Simulation summary

Calculations on the NaTa0.25Nb0.75O3/SrTiO3 heterojunction, pseudomorphic on La0.5Y0.5Ga0.25Sc0.75O3(001) with a dielectric-dependent hybrid + spin-orbit coupling (remark: this method failed a lab check: barrier for electrons) yield a conduction band lineup (SrTiO3 measured from NaTa0.25Nb0.75O3) of 0.314 eV.
With HSE06 + spin-orbit coupling, we obtain for In0.5Ga0.5As/In0.8125Ga0.1875As0.375P0.625 on InP(001) a conduction band lineup (In0.8125Ga0.1875As0.375P0.625 measured from In0.5Ga0.5As) of 0.165 eV, a valence band lineup (In0.5Ga0.5As measured from In0.8125Ga0.1875As0.375P0.625) of 0.238 eV, a calculated band gap Eg of In0.5Ga0.5As of 0.652 eV and a calculated band gap Eg of In0.8125Ga0.1875As0.375P0.625 of 1.05 eV.